Task: estimate the r²SCAN result for the (11-20) surface of SrCa2Zn2Ga2 (R-3m) (9.0 Å film).
Answer: specific surface energy 0.90 J/m^2

Q: What does mBEEF give for the (100) face of orthorhombic Al2SrBa (#63) (9.0 Å film)?
A: The work function is 3.07 eV.

Task: estimate the r2SCAN+D3(BJ) result for the (10-10) surface of Mo2Zn (P-3m1) (11.5 Å film).
Answer: specific surface energy 3.63 J/m^2

Task: estimate the HSE06 result for neutral Li at an interstitial site in orthorhombic Ga3InP2As2 (#38) (32-atom cell).
Answer: calculated largest gap near E_F 1.274 eV and calculated E_gap (HOMO-LUMO) 0.000 eV

Task: estimate the MS-PBEl result for an O-on-N substitution (site 2 of 3) in trigonal Al2Ti8C3N3 (#156) (16.7% O).
Answer: N(E) within ~0.4 eV of E_F 0.385 states/eV per atom

Task: estimate the PET-OMAD-S (machine-learned potential) result for Ag2GeSbS4 (Pmn21).
Answer: polycrystalline shear modulus in the Voigt-Reuss-Hill approximation 13.15 GPa, E_VRH 35.82 GPa, ν_H 0.362, polycrystalline P-wave velocity 3.464 km/s, polycrystalline transverse sound velocity 1.613 km/s and Debye temperature derived from elastic moduli 192.7 K

Task: estimate the r²SCAN result for a neutral O vacancy (site 4 of 8) in Ti3SiO8 (Pm) (24-atom cell).
Answer: total spin magnetic moment of the cell 2 μ_B and highest spin magnetic moment among all atomic sites 0.554 μ_B

Task: estimate the PBEsol result for monoclinic InAgMgSeS2 (#8).
Answer: mean atomic volume 24.5 Å³/atom